Formula, Case, Theory, Remark, Solution energy (taking up rock-salt CaO and giving off monoclinic HfO2) [eV per Ca]
"freestanding HfO₂ membrane with (001) faces and 6 cation layers, derived from the polar oIII polymorph (Pca2_1)", "polar direction c, 1×2 lateral cell, positive face capped with 2 OH⁻ and negative face with 2 H⁺, 1 Ca atoms on the Hf sublattice and 1 vacant O site per 52 Å² cell, dopants confined to the outermost cation layer of the positive-polarity face", PBEsol on r2SCAN+rVV10 geometries, not checked against measurements, -0.604